DFT results

Na5InTe3 (space group P21/c) by r2SCANh => computed band gap 2.57 eV
Heusler Ru2TaGa (space group Fm-3m) by HSE06 hybrid DFT => computed band gap 0.31 eV
Fe2ReIn (space group Cmcm) by r2SCAN meta-GGA => mass density 10.77 g cm⁻³, energy above the lowest-energy combination of other phases 57 meV/atom, cohesive energy E_c 4.76 eV/atom, D(E_F) 0.57 per eV per atom
Ba2CuScO4 (space group P4/mmm) by HSE06 hybrid DFT => computed band gap 3.46 eV
CsLiHfTe3 (space group Cmcm) by r2SCAN+rVV10 => compression modulus 27 GPa
FeRuGa6 (space group Cmmm) by r2SCAN meta-GGA => E_f -0.24 eV/atom
ZnTiO3 (space group Imma) by r2SCAN+U, scaled to measurement => Mn²⁺ emission energy (r2SCAN+U) 2.38 eV
Na3GaWN4 (space group Pnna) by DFT (PBEsol) => E_f -0.35 eV/atom
RbCu2PaS4 (space group Ama2) by HSE06 hybrid DFT => computed E_g (direct) 1.69 eV
PdSi9 (0001) (space group R-3m) by RPBE => E_ad of O using RPBE -0.48 eV, DFT-RPBE OH adsorption energy -1.45 eV, RPBE adsorption energy difference ΔE_O − ΔE_OH 0.97 eV
K2Zn13Te14 (space group P-4m2) by r2SCAN+rVV10 => volume per atom 28.8 Å3/atom
ScTc4As2 (space group P42/mnm) by r2SCAN meta-GGA => E_f -0.47 eV/atom